Relaxed structures from a DFT study of Ti substituting for Ni at the Σ5 (210)[001] symmetric tilt grain boundary in fluorite NiSi2

They can include metastable forms and reference structures, such as a clean host or a free molecule. Learned potentials proposed many of the starting structures, and made any amorphous part.

A periodic cell (Ni83Si168Ti), relaxed in r2SCAN with the first 42 atoms held:
252
Lattice="10.7722 0 0 5.3861 12.0437 0 0 0 25.7388" pbc="T T T"
Si 12.147 4.046 0.102
Si 4.014 4.057 0.12
Ni 2.696 5.966 0.09
Si 9.455 10.068 0.102
Si 12.093 10.079 0.12
Ni 10.775 11.988 0.09
Si 9.263 4.115 0.163
Si 6.57 10.136 0.163
Si 6.797 3.93 0.279
Si 14.876 9.952 0.279
Ni 10.621 0.058 0.409
Ni 7.928 6.08 0.409
Si 1.195 1.73 1.262
Si 4.316 1.717 1.298
Si 9.155 1.817 1.287
Si 12.395 7.739 1.298
Si 6.462 7.84 1.287
Si 9.274 7.751 1.262
Ni 6.696 1.787 1.36
Ni 4.003 7.809 1.36
Ni 10.716 3.628 1.915
Ni 8.023 9.65 1.915
Ni 5.268 3.761 1.99
Ni 13.347 9.783 1.99
Si 3.988 5.501 23.761
Si 6.817 5.533 23.784
Si 9.336 5.643 23.813
Si 12.13 5.596 23.805
Si 12.068 11.523 23.761
Si 9.437 11.618 23.805
Si 14.896 11.555 23.784
Si 6.643 11.665 23.813
Ni 5.478 3.757 24.126
Ni 10.667 3.772 24.136
Ni 7.974 9.794 24.136
Ni 13.557 9.779 24.126
Si 9.615 1.795 24.716
Si 6.922 7.817 24.716
Si 6.573 1.77 24.83
Si 3.88 7.792 24.83
Si 2.765 2.062 25.245
Si 10.844 8.084 25.245
Si 12.139 5.443 2.298
Si 3.983 5.639 2.282
Si 9.446 11.462 2.306
Si 12.061 11.662 2.286
Si 6.718 5.472 2.419
Si 9.371 5.47 2.354
Si 6.678 11.492 2.357
Si 14.798 11.494 2.417
Ni 2.702 1.204 3.01
Ni 10.78 7.227 3.01
Ni 8.151 1.213 3.214
Ni 5.454 7.237 3.216
Si 6.716 2.988 3.59
Si 12.113 3.003 3.637
Si 9.423 9.03 3.632
Si 14.791 9.013 3.594
Si 4.01 3.022 3.686
Si 9.448 3.013 3.726
Si 6.752 9.04 3.721
Si 12.086 9.047 3.687
Ni 2.654 4.862 4.133
Ni 10.736 10.883 4.144
Ni 8.098 4.835 4.189
Ni 5.404 10.859 4.193
Si 1.384 0.579 4.827
Si 4.025 0.601 4.827
Si 9.457 6.604 4.824
Si 12.102 6.623 4.822
Si 6.73 0.573 4.865
Si 9.458 0.572 4.894
Si 4.027 6.597 4.863
Si 6.77 6.596 4.891
Ni 5.386 2.371 5.472
Ni 10.832 2.373 5.483
Ni 8.141 8.407 5.464
Ni 13.451 8.398 5.482
Si 4.037 4.208 5.961
Si 6.74 4.179 5.987
Si 9.447 4.189 5.994
Si 12.145 4.214 5.984
Si 6.756 10.213 5.998
Si 9.455 10.234 5.996
Si 12.103 10.232 5.986
Si 14.815 10.204 5.983
Ni 10.783 5.98 6.627
Ni 8.101 12.001 6.633
Ni 5.384 5.956 6.655
Ni 13.46 11.981 6.664
Si 1.382 1.745 7.241
Si 9.44 1.729 7.228
Si 6.742 7.758 7.202
Si 9.457 7.782 7.227
Si 6.729 1.744 7.274
Si 4.068 1.751 7.272
Si 4.042 7.76 7.262
Si 12.125 7.778 7.277
Ni 2.73 3.58 7.727
Ni 5.41 9.579 7.743
Ni 8.102 3.56 7.751
Ni 10.784 9.611 7.777
Si 9.45 5.343 8.416
Si 12.155 5.355 8.389
Si 6.76 11.364 8.416
Si 9.424 11.383 8.44
Si 4.068 5.338 8.474
Si 6.732 5.319 8.454
Si 14.806 11.338 8.451
Si 12.14 11.37 8.487
Ni 8.085 7.124 8.944
Ni 10.784 1.088 8.999
Ni 5.385 1.113 9.077
Ni 13.472 7.122 9.055
Si 1.383 2.929 9.509
Si 9.468 2.911 9.517
Si 6.745 8.918 9.547
Si 6.767 2.928 9.638
Si 4.036 2.969 9.62
Si 4.025 8.973 9.578
Si 9.405 8.954 9.563
Si 12.12 8.982 9.63
Ni 5.413 4.719 10.243
Ni 10.862 4.705 10.168
Ni 8.073 10.744 10.244
Ni 13.481 10.748 10.254
Si 6.773 6.522 10.844
Si 9.368 6.471 10.777
Si 6.71 0.427 10.927
Si 9.538 0.355 10.924
Si 1.28 0.484 10.861
Si 4.091 0.495 10.892
Si 4.018 6.443 10.929
Si 12.168 6.529 10.882
Ni 8.202 2.208 11.247
Ni 5.37 8.333 11.234
Ni 2.617 2.246 11.252
Ni 10.692 8.269 11.259
Si 9.387 4.137 11.791
Si 6.454 10.267 11.828
Si 12.279 4.231 11.963
Si 9.6 10.264 11.952
Si 5.403 3.992 12.38
Si 13.374 9.985 12.366
Ni 5.39 0.061 12.959
Si 9.598 1.892 13.033
Si 4.075 1.976 12.985
Si 6.721 1.975 12.974
Ti 8.163 6.005 13.05
Ni 13.453 6.07 12.971
Si 3.986 8.002 12.992
Si 6.709 8.011 13.043
Si 12.133 7.981 13.005
Si 1.321 2.067 13.152
Si 9.421 8.178 13.218
Ni 5.563 11.988 13.354
Si 3.795 4.303 14.149
Si 7.017 10.213 14.15
Si 9.67 4.185 14.197
Ni 12.16 4.218 14.231
Ni 9.454 10.262 14.22
Si 11.854 10.341 14.186
Si 14.914 10.341 14.151
Si 6.874 4.231 14.26
Ni 8.156 2.344 14.804
Ni 5.346 8.478 14.842
Ni 2.831 2.262 14.864
Ni 10.954 8.321 14.911
Si 4.097 0.378 15.165
Si 6.705 0.58 15.189
Si 12.175 6.397 15.172
Si 4.016 6.598 15.2
Si 6.741 6.604 15.225
Si 9.502 0.539 15.26
Si 1.38 0.552 15.326
Si 9.444 6.591 15.293
Ni 5.345 4.804 15.924
Ni 13.441 10.868 15.917
Ni 10.73 4.799 16.111
Ni 8.011 10.817 16.1
Si 1.386 3.024 16.48
Si 6.74 3.007 16.533
Si 9.447 9.041 16.475
Si 4.05 3 16.59
Si 9.414 3.009 16.611
Si 6.698 9.022 16.606
Si 12.174 9.036 16.613
Si 14.779 9.063 16.566
Ni 5.411 1.166 17.019
Ni 13.498 7.168 17.042
Ni 10.767 1.194 17.089
Ni 8.055 7.213 17.09
Si 4.043 5.408 17.732
Si 6.7 5.445 17.701
Si 12.12 11.452 17.721
Si 14.784 11.47 17.719
Si 9.388 5.448 17.766
Si 12.127 5.439 17.771
Si 6.702 11.463 17.78
Si 9.433 11.462 17.754
Ni 2.695 3.632 18.387
Ni 8.018 3.639 18.37
Ni 5.326 9.67 18.387
Ni 10.781 9.666 18.375
Si 1.339 1.834 18.888
Si 4.053 1.804 18.868
Si 6.703 1.798 18.881
Si 9.403 1.825 18.888
Si 4.02 7.82 18.883
Si 6.707 7.847 18.889
Si 12.124 7.824 18.874
Si 9.414 7.863 18.878
Ni 8.06 0.031 19.517
Ni 2.698 0.055 19.547
Ni 5.373 6.052 19.519
Ni 10.763 6.08 19.551
Si 6.706 4.265 20.142
Si 9.407 4.287 20.121
Si 6.72 10.309 20.127
Si 4.025 4.255 20.171
Si 12.107 4.27 20.159
Si 9.422 10.289 20.157
Si 12.104 10.276 20.173
Si 14.779 10.29 20.152
Ni 5.374 2.42 20.649
Ni 10.74 2.452 20.64
Ni 13.451 8.44 20.648
Ni 8.052 8.475 20.639
Si 6.726 0.644 21.318
Si 1.347 0.702 21.338
Si 9.4 0.662 21.307
Si 4.033 6.664 21.316
Si 6.712 6.683 21.304
Si 9.422 6.723 21.34
Si 4.008 0.675 21.374
Si 12.084 6.696 21.374
Ni 8.072 4.924 21.906
Ni 5.379 10.95 21.906
Ni 2.676 4.903 21.953
Ni 10.757 10.924 21.954
Si 6.744 3.057 22.43
Si 9.393 3.098 22.416
Si 6.7 9.12 22.415
Si 14.824 9.079 22.431
Si 4.041 3.05 22.514
Si 12.078 3.087 22.513
Si 9.386 9.108 22.513
Si 12.119 9.073 22.517
Ni 2.653 1.31 23.137
Ni 8.069 1.268 23.115
Ni 5.376 7.29 23.112
Ni 10.733 7.331 23.137

A periodic cell (Ni83Si168Ti), relaxed in r2SCAN with the first 42 atoms held:
252
Lattice="10.7722 0 0 5.3861 12.0437 0 0 0 25.7388" pbc="T T T"
Si 12.147 4.046 0.102
Si 4.014 4.057 0.12
Ni 2.696 5.966 0.09
Si 9.455 10.068 0.102
Si 12.093 10.079 0.12
Ni 10.775 11.988 0.09
Si 9.263 4.115 0.163
Si 6.57 10.136 0.163
Si 6.797 3.93 0.279
Si 14.876 9.952 0.279
Ni 10.621 0.058 0.409
Ni 7.928 6.08 0.409
Si 1.195 1.73 1.262
Si 4.316 1.717 1.298
Si 9.155 1.817 1.287
Si 12.395 7.739 1.298
Si 6.462 7.84 1.287
Si 9.274 7.751 1.262
Ni 6.696 1.787 1.36
Ni 4.003 7.809 1.36
Ni 10.716 3.628 1.915
Ni 8.023 9.65 1.915
Ni 5.268 3.761 1.99
Ni 13.347 9.783 1.99
Si 3.988 5.501 23.761
Si 6.817 5.533 23.784
Si 9.336 5.643 23.813
Si 12.13 5.596 23.805
Si 12.068 11.523 23.761
Si 9.437 11.618 23.805
Si 14.896 11.555 23.784
Si 6.643 11.665 23.813
Ni 5.478 3.757 24.126
Ni 10.667 3.772 24.136
Ni 7.974 9.794 24.136
Ni 13.557 9.779 24.126
Si 9.615 1.795 24.716
Si 6.922 7.817 24.716
Si 6.573 1.77 24.83
Si 3.88 7.792 24.83
Si 2.765 2.062 25.245
Si 10.844 8.084 25.245
Si 12.134 5.445 2.301
Si 3.981 5.64 2.287
Si 9.441 11.47 2.3
Si 12.06 11.662 2.288
Si 6.716 5.475 2.415
Si 9.368 5.472 2.354
Si 6.676 11.495 2.354
Si 14.795 11.496 2.421
Ni 2.692 1.21 3.008
Ni 10.773 7.231 3.01
Ni 8.145 1.219 3.219
Ni 5.455 7.24 3.217
Si 6.707 2.994 3.595
Si 12.107 3.011 3.644
Si 9.416 9.034 3.642
Si 14.794 9.019 3.587
Si 3.997 3.032 3.683
Si 9.445 3.019 3.73
Si 6.751 9.043 3.727
Si 12.076 9.057 3.677
Ni 2.649 4.871 4.137
Ni 10.728 10.895 4.138
Ni 8.094 4.843 4.191
Ni 5.405 10.866 4.196
Si 1.376 0.593 4.829
Si 4.011 0.609 4.822
Si 9.452 6.613 4.824
Si 12.098 6.635 4.823
Si 6.717 0.587 4.87
Si 9.457 0.582 4.897
Si 4.021 6.609 4.862
Si 6.764 6.603 4.895
Ni 5.354 2.383 5.474
Ni 10.825 2.384 5.496
Ni 8.132 8.409 5.493
Ni 13.446 8.42 5.454
Si 4.011 4.222 5.979
Si 6.717 4.189 5.975
Si 9.442 4.205 5.997
Si 12.138 4.229 5.993
Si 6.754 10.231 6
Si 12.098 10.246 5.975
Si 14.81 10.213 5.986
Si 9.441 10.257 5.987
Ni 10.786 5.998 6.626
Ni 8.089 12.024 6.635
Ni 5.368 5.972 6.661
Ni 13.459 11.994 6.665
Si 9.432 1.741 7.24
Si 4.03 7.795 7.239
Si 6.729 7.764 7.23
Si 1.366 1.766 7.266
Si 4.049 1.78 7.288
Si 6.715 1.753 7.261
Si 9.455 7.786 7.252
Si 12.12 7.812 7.252
Ni 8.073 3.567 7.723
Ni 5.401 9.601 7.75
Ni 2.692 3.611 7.77
Ni 10.775 9.639 7.755
Si 6.721 5.329 8.441
Si 9.41 5.363 8.381
Si 12.107 5.392 8.44
Si 6.748 11.401 8.421
Si 9.434 11.422 8.427
Si 4.052 5.363 8.488
Si 12.144 11.377 8.488
Si 14.804 11.357 8.454
Ni 10.774 1.111 9.038
Ni 8.075 7.13 9.001
Ni 13.458 7.177 9.009
Ni 5.406 1.133 9.075
Si 9.402 2.913 9.514
Si 6.789 8.988 9.504
Si 9.398 9.011 9.525
Si 6.769 2.949 9.632
Si 4.03 2.978 9.632
Si 12.091 2.985 9.555
Si 4.078 8.968 9.64
Si 12.102 8.996 9.633
Ni 5.418 4.727 10.245
Ni 10.682 4.737 10.175
Ni 13.498 10.745 10.244
Ni 8.099 10.823 10.227
Si 4.057 6.566 10.818
Si 6.719 0.431 10.931
Si 9.497 0.389 10.936
Si 1.239 0.49 10.933
Si 4.101 0.541 10.892
Si 6.816 6.416 10.908
Si 9.328 6.516 10.894
Si 12.152 6.521 10.857
Ni 5.565 8.321 11.236
Ni 10.636 8.309 11.231
Ni 2.59 2.26 11.255
Ni 8.169 2.25 11.278
Si 9.217 4.23 11.857
Si 12.068 4.178 11.926
Si 6.595 10.259 11.851
Si 9.556 10.283 11.96
Si 5.184 4.021 12.381
Si 13.377 10.033 12.36
Ni 5.385 0.065 12.954
Si 9.582 1.909 13.039
Si 4.066 1.963 13.007
Si 6.689 1.992 12.972
Ti 2.788 5.929 12.988
Si 6.897 7.918 13.04
Si 12.13 8.015 12.951
Si 4.097 8.082 12.956
Si 9.372 8.099 13.142
Si 1.288 2.026 13.155
Ni 8.233 5.946 13.311
Ni 5.534 11.975 13.265
Si 6.837 4.282 14.116
Si 14.963 10.305 14.136
Si 9.699 4.183 14.175
Ni 12.143 4.171 14.248
Si 7.033 10.22 14.168
Ni 9.462 10.259 14.226
Si 11.844 10.32 14.172
Si 3.836 4.17 14.375
Ni 8.125 2.385 14.788
Ni 5.512 8.458 14.816
Ni 2.795 2.196 14.893
Ni 10.867 8.293 14.865
Si 4.118 0.355 15.168
Si 9.472 0.537 15.236
Si 6.722 0.563 15.182
Si 12.188 6.426 15.209
Si 4.063 6.611 15.208
Si 6.785 6.557 15.246
Si 1.34 0.502 15.306
Si 9.457 6.557 15.297
Ni 13.466 10.811 15.888
Ni 5.43 4.772 15.956
Ni 10.706 4.79 16.108
Ni 8.034 10.822 16.11
Si 1.356 3.004 16.493
Si 4.064 9.012 16.513
Si 9.442 9.037 16.486
Si 4.077 2.96 16.605
Si 6.774 2.99 16.554
Si 9.395 2.993 16.618
Si 6.745 9.023 16.635
Si 12.167 8.98 16.554
Ni 5.438 1.143 17.023
Ni 10.741 1.163 17.074
Ni 8.073 7.179 17.083
Ni 13.523 7.176 17.075
Si 4.064 5.405 17.715
Si 6.733 5.41 17.745
Si 12.15 5.43 17.741
Si 12.146 11.417 17.704
Si 14.776 11.435 17.713
Si 9.399 5.425 17.789
Si 6.704 11.454 17.78
Si 9.451 11.451 17.759
Ni 2.711 3.62 18.369
Ni 8.048 3.615 18.409
Ni 10.795 9.641 18.356
Ni 5.336 9.651 18.379
Si 1.338 1.821 18.872
Si 4.065 1.785 18.877
Si 6.715 1.784 18.884
Si 9.413 1.796 18.895
Si 4.029 7.816 18.902
Si 6.713 7.827 18.886
Si 9.433 7.841 18.873
Si 12.147 7.82 18.878
Ni 2.7 0.046 19.546
Ni 8.06 0.011 19.517
Ni 5.377 6.038 19.524
Ni 10.791 6.065 19.542
Si 9.43 4.279 20.135
Si 6.726 10.302 20.125
Si 9.431 10.28 20.148
Si 14.789 10.275 20.144
Si 4.027 4.242 20.172
Si 6.712 4.253 20.151
Si 12.127 4.255 20.156
Si 12.105 10.258 20.166
Ni 10.757 2.437 20.638
Ni 8.062 8.465 20.628
Ni 5.379 2.411 20.653
Ni 13.459 8.438 20.664
Si 6.731 0.634 21.314
Si 1.356 0.69 21.343
Si 9.403 0.652 21.302
Si 4.037 6.659 21.316
Si 6.718 6.677 21.308
Si 9.434 6.714 21.335
Si 4.008 0.669 21.376
Si 12.093 6.692 21.372
Ni 8.08 4.92 21.908
Ni 5.383 10.942 21.904
Ni 10.756 10.919 21.949
Ni 2.68 4.897 21.956
Si 6.748 3.052 22.433
Si 9.401 3.09 22.414
Si 6.707 9.114 22.413
Si 14.828 9.077 22.436
Si 4.044 3.046 22.515
Si 12.083 3.082 22.515
Si 9.388 9.105 22.513
Si 12.122 9.07 22.516
Ni 2.657 1.308 23.14
Ni 8.072 1.265 23.113
Ni 5.38 7.288 23.113
Ni 10.734 7.33 23.135

A periodic cell (Ni83Si168Ti), relaxed in r2SCAN with the first 42 atoms held:
252
Lattice="10.7722 0 0 5.3861 12.0437 0 0 0 25.7388" pbc="T T T"
Si 12.147 4.046 0.102
Si 4.014 4.057 0.12
Ni 2.696 5.966 0.09
Si 9.455 10.068 0.102
Si 12.093 10.079 0.12
Ni 10.775 11.988 0.09
Si 9.263 4.115 0.163
Si 6.57 10.136 0.163
Si 6.797 3.93 0.279
Si 14.876 9.952 0.279
Ni 10.621 0.058 0.409
Ni 7.928 6.08 0.409
Si 1.195 1.73 1.262
Si 4.316 1.717 1.298
Si 9.155 1.817 1.287
Si 12.395 7.739 1.298
Si 6.462 7.84 1.287
Si 9.274 7.751 1.262
Ni 6.696 1.787 1.36
Ni 4.003 7.809 1.36
Ni 10.716 3.628 1.915
Ni 8.023 9.65 1.915
Ni 5.268 3.761 1.99
Ni 13.347 9.783 1.99
Si 3.988 5.501 23.761
Si 6.817 5.533 23.784
Si 9.336 5.643 23.813
Si 12.13 5.596 23.805
Si 12.068 11.523 23.761
Si 9.437 11.618 23.805
Si 14.896 11.555 23.784
Si 6.643 11.665 23.813
Ni 5.478 3.757 24.126
Ni 10.667 3.772 24.136
Ni 7.974 9.794 24.136
Ni 13.557 9.779 24.126
Si 9.615 1.795 24.716
Si 6.922 7.817 24.716
Si 6.573 1.77 24.83
Si 3.88 7.792 24.83
Si 2.765 2.062 25.245
Si 10.844 8.084 25.245
Si 12.138 5.446 2.305
Si 3.982 5.641 2.29
Si 9.443 11.468 2.311
Si 12.064 11.665 2.293
Si 6.72 5.474 2.422
Si 9.37 5.473 2.358
Si 6.679 11.497 2.359
Si 14.795 11.499 2.422
Ni 2.699 1.214 3.018
Ni 10.778 7.232 3.016
Ni 8.151 1.225 3.22
Ni 5.456 7.24 3.22
Si 6.713 2.998 3.6
Si 9.421 9.039 3.641
Si 14.793 9.018 3.597
Si 4.009 3.035 3.695
Si 9.453 3.021 3.741
Si 12.11 3.013 3.652
Si 6.752 9.046 3.727
Si 12.084 9.056 3.691
Ni 2.653 4.872 4.147
Ni 8.1 4.844 4.2
Ni 5.405 10.87 4.195
Ni 10.736 10.896 4.151
Si 1.381 0.594 4.839
Si 4.023 0.617 4.836
Si 9.46 6.614 4.837
Si 12.101 6.634 4.835
Si 6.726 0.593 4.875
Si 9.462 0.591 4.903
Si 4.031 6.608 4.873
Si 6.768 6.605 4.9
Ni 5.376 2.395 5.493
Ni 10.834 2.386 5.512
Ni 8.138 8.417 5.483
Ni 13.452 8.414 5.486
Si 4.022 4.227 5.992
Si 6.748 4.194 6.005
Si 9.447 4.205 6.011
Si 12.147 4.229 6.004
Si 6.757 10.235 6.001
Si 14.811 10.225 5.988
Si 9.451 10.254 6.002
Si 12.108 10.253 5.991
Ni 10.789 5.997 6.648
Ni 8.097 12.024 6.645
Ni 5.384 5.973 6.674
Ni 13.466 12.012 6.67
Si 6.736 7.781 7.218
Si 9.461 7.8 7.242
Si 9.452 1.748 7.271
Si 1.375 1.767 7.288
Si 4.056 1.779 7.294
Si 6.735 1.769 7.286
Si 4.041 7.787 7.272
Si 12.133 7.8 7.287
Ni 5.403 9.609 7.744
Ni 2.705 3.612 7.783
Ni 8.114 3.586 7.78
Ni 10.786 9.633 7.778
Si 9.462 5.371 8.443
Si 12.121 5.378 8.449
Si 6.756 11.391 8.432
Si 9.429 11.412 8.443
Si 6.732 5.342 8.468
Si 4.073 5.359 8.499
Si 12.149 11.387 8.484
Si 14.816 11.366 8.458
Ni 8.084 7.171 8.982
Ni 5.398 1.122 9.09
Ni 10.795 1.099 9.063
Ni 13.479 7.157 9.074
Si 6.748 8.971 9.527
Si 6.779 2.932 9.643
Si 9.477 2.937 9.575
Si 1.346 2.982 9.592
Si 4.037 2.974 9.636
Si 4.075 8.977 9.625
Si 9.422 9.013 9.561
Si 12.11 9.01 9.648
Ni 13.5 10.77 10.245
Ni 5.42 4.704 10.261
Ni 10.791 4.757 10.279
Ni 8.083 10.796 10.252
Si 9.337 6.536 10.777
Si 6.725 0.449 10.935
Si 4.088 0.53 10.904
Si 6.854 6.365 10.93
Si 12.215 6.552 10.861
Si 9.523 0.397 10.961
Si 1.275 0.502 10.962
Si 4.018 6.419 10.967
Ni 5.479 8.244 11.236
Ni 2.63 2.288 11.287
Ni 8.201 2.271 11.301
Ni 10.674 8.275 11.28
Si 9.015 4.365 11.83
Si 6.55 10.202 11.834
Si 9.57 10.276 11.965
Si 12.394 4.254 12.103
Si 13.42 10.04 12.339
Si 5.37 3.908 12.351
Ni 5.372 0.036 12.952
Si 6.688 1.943 12.982
Si 4.082 1.961 13.018
Ti 10.76 5.986 12.98
Si 6.829 7.923 13.033
Si 4.052 8.023 12.975
Si 12.262 8.089 12.991
Si 9.611 1.908 13.053
Si 1.244 2.023 13.123
Ni 2.778 6.103 13.165
Si 9.256 8.169 13.165
Ni 5.535 11.903 13.17
Ni 8.086 6.029 13.576
Si 3.824 4.268 14.14
Si 14.95 10.303 14.138
Si 9.424 4.15 14.221
Si 6.811 4.265 14.191
Si 7.011 10.207 14.151
Ni 9.45 10.255 14.239
Si 11.845 10.332 14.152
Ni 2.753 2.301 14.833
Ni 8.091 2.343 14.795
Ni 10.893 8.283 14.83
Ni 5.423 8.444 14.814
Si 4.07 0.397 15.154
Si 9.483 0.532 15.208
Si 6.678 0.555 15.188
Si 12.217 6.448 15.201
Si 4.039 6.58 15.189
Si 1.334 0.552 15.251
Si 6.713 6.601 15.326
Si 9.432 6.605 15.376
Ni 5.37 4.79 15.93
Ni 10.752 4.789 15.947
Ni 13.444 10.834 15.88
Ni 7.992 10.849 16.088
Si 9.441 9.07 16.45
Si 1.356 3.004 16.485
Si 6.726 2.998 16.541
Si 12.15 9 16.548
Si 14.802 9.042 16.533
Si 4.023 2.991 16.556
Si 9.423 3.002 16.578
Si 6.713 9.035 16.615
Ni 5.391 1.159 17.009
Ni 13.508 7.174 17.029
Ni 10.737 1.163 17.059
Ni 8.062 7.223 17.114
Si 4.036 5.398 17.716
Si 6.712 5.431 17.717
Si 9.426 5.431 17.712
Si 12.127 5.409 17.687
Si 12.123 11.444 17.698
Si 14.766 11.446 17.706
Si 6.69 11.462 17.78
Si 9.419 11.463 17.75
Ni 10.782 9.655 18.337
Ni 2.687 3.628 18.373
Ni 8.054 3.643 18.35
Ni 5.324 9.655 18.378
Si 1.325 1.825 18.862
Si 4.046 1.802 18.861
Si 6.707 1.802 18.858
Si 9.406 1.811 18.877
Si 4.016 7.814 18.881
Si 6.704 7.845 18.902
Si 12.135 7.824 18.854
Si 9.425 7.859 18.884
Ni 8.052 0.029 19.506
Ni 2.689 0.055 19.547
Ni 5.367 6.042 19.507
Ni 10.784 6.06 19.497
Si 6.719 4.262 20.127
Si 9.42 4.283 20.114
Si 6.718 10.307 20.124
Si 9.424 10.288 20.142
Si 14.776 10.288 20.141
Si 4.016 4.248 20.163
Si 12.115 4.26 20.155
Si 12.096 10.271 20.154
Ni 5.382 2.422 20.633
Ni 10.745 2.441 20.63
Ni 13.449 8.441 20.643
Ni 8.056 8.476 20.64
Si 6.727 0.642 21.311
Si 1.348 0.695 21.342
Si 9.395 0.657 21.299
Si 4.032 6.662 21.31
Si 6.71 6.681 21.3
Si 9.433 6.714 21.315
Si 4.008 0.678 21.366
Si 12.085 6.687 21.351
Ni 8.076 4.925 21.897
Ni 5.375 10.944 21.901
Ni 10.755 10.924 21.944
Ni 2.677 4.901 21.953
Si 6.745 3.057 22.424
Si 9.396 3.096 22.41
Si 6.702 9.119 22.416
Si 14.82 9.075 22.428
Si 4.045 3.05 22.507
Si 12.078 3.083 22.509
Si 9.387 9.109 22.512
Si 12.12 9.073 22.508
Ni 2.658 1.31 23.136
Ni 8.069 1.268 23.112
Ni 5.376 7.288 23.109
Ni 10.735 7.328 23.124
